Computed values

compound; space group; theory; static permittivity
MgGaAsTe; Pca21; r2SCAN+rVV10; 10.3
CeHf7O16; P1; hybrid DFT (HSE06); 23.3
LiMgTiNbO6; R3; r2SCANh; 19.3
Cu3Be2B6O14; P-43m; r2SCAN+U, with HSE06's ε∞; 13.2